At the DFT-HSE06 level, Mn2TlCs3Cl8 (P-3m1) shows a calculated band-gap energy of 4.90 eV. At the DFT-HSE06 level, W4VSe10 (R3m) shows a calculated band-gap energy of 0.08 eV. At the DFT-r2SCAN level, Al7InY12 (I4/mcm) shows a calculated band-gap energy of 0.00 eV. At the DFT-HSE06 level, TaBiRa2O6 (R-3) shows a calculated band-gap energy of 3.80 eV. According to DFT-r2SCAN, LiPuBe2H8 (P-3) has a calculated band-gap energy of 0.00 eV. At the DFT-HSE06 level, BiSeAt (P3m1) shows a calculated band-gap energy of 1.78 eV. According to DFT-HSE06, TiMgSiO5 (P1) has a calculated band-gap energy of 4.59 eV. At the DFT-HSE06 level, GaCs3S3 (C2/m) shows a calculated band-gap energy of 3.76 eV.